Simulation summary

DFT (r2SCAN) predicts that MgSc<sub>2</sub>HfN<sub>4</sub> [P2/m] (+3% uniaxial strain along [100], other dimensions held) has a lowest zone-centre optic mode frequency (negative when imaginary) of 104.2 cm-1.
DFT (r2SCAN) predicts that BaAu<sub>2</sub>Bi<sub>2</sub> [P2<sub>1</sub>/m] has a lowest zone-centre optic mode frequency (negative when imaginary) of 27.49 cm-1.
GFN1-xTB (tight binding) gives GaAl<sub>5</sub>SbAs<sub>5</sub> [P3m1] (-4.5% biaxial strain in the (0001) plane, other dimensions held) a lowest zone-centre optic mode frequency (negative when imaginary) of -51.39 cm-1.
DFT (r2SCAN) gives NiAgCu<sub>3</sub> [Imm2] (-3% biaxial strain in the (001) plane) a lowest zone-centre optic mode frequency (negative when imaginary) of 99.38 cm-1.